Calculated properties

W3MoSe4Te4 (Pm, #6), -1.2% uniaxial strain along [100]
functional: rev-vdW-DF2
calculated Eg (direct): 0.895 eV